Simulation summary

At the HSE06 level, a magnesium–vacancy defect pair (MgZr–VO) in baddeleyite (ZrO2) (charge -1, spin 1/2, on the O site with 3 Zr at a mean 2.09 Å, about C1 symmetry, nucleus: Zr with 6 O at 2.05 to 2.26 Å, 3.43 Å from the atom with the most spin) (remark: hardly checked against measurements for such a metal; much of the isotropic part may be the PAW potential's error; the isotropic part is numerically unsure by about 3 MHz; the orbital term is left out, and may be large; the isotropic part lacks core polarization) shows a ⁹¹Zr isotropic hyperfine coupling constant of -51.7 MHz.